VK₂CS (space group P6̄m2) was studied in LDA, where its total magnetic moment per atom equals 0.3 μB/atom.
YSi (space group Fm3̄m) was studied in LDA (VWN), where its electronic DOS in a window of about ±0.2 eV centered on the Fermi energy equals 0.895 states/eV per atom and its mean Fermi velocity ⟨vF⟩ equals 5.325 10⁵ m/s.